DFT results

1. Si(100)-2×1 saturated with one NH2 and one H per dimer (NH2 groups aligned on one side of the row), band of the antisymmetric N-H stretch of NH2 bonded to Si (the higher in wavenumber of 2 such; one mode per cell) at the reacting site after the step N-H* + MoO2Cl2 → N-MoO2Cl* + HCl, in-plane cell area of 1.2 nm²: rev-vdW-DF2 (remark: the product may have lower forms) ⟨d⟩ of the stretching bonds 1.022 Å
2. OH-terminated amorphous SiO2 (4.1 OH nm⁻²), band of the O-H stretch of hydrogen-bonded OH bonded to Mo and Si (one mode per cell) at the reacting site before the step O-H* + O-MoCl4* → (O)2MoCl3* + HCl (earlier: MoCl5 binds at O-H and loses Cl as HCl), in-plane cell area of 1.5 nm²: rev-vdW-DF2 (remark: one small patch, and a learned potential made the glass) ⟨d⟩ of the stretching bonds 1.004 Å